Simulation summary

## BiVSe$_4$ (space group P$\bar{6}$m2, hexagonal)
PW91 results
DOS within ~0.2 eV of E$_F$: 0.528 states/eV per atom
spin polarization near E$_F$: -8.41 %
maximum local spin moment: 0.975 μB